{"compound": "amorphous SiO2 with a surface OH density of 4.1 nm⁻²", "system": "band of the O-H stretch of hydrogen-bonded OH bonded to Si (one mode per cell) at the reacting site after the step O-H* + SiMe3Cl → O-SiMe2Cl* + CH4, cell area 1.5 nm²", "method": "r2SCAN+rVV10", "remark": "one small patch, and a learned potential made the glass; the product may have lower forms", "bond length averaged over the stretching bonds [Å]": 0.972, "longitudinal Cartesian force constant between the bonded atoms [eV/Å²]": 44.1, "hydrogen-bonded H···Cl separation [Å]": 2.22}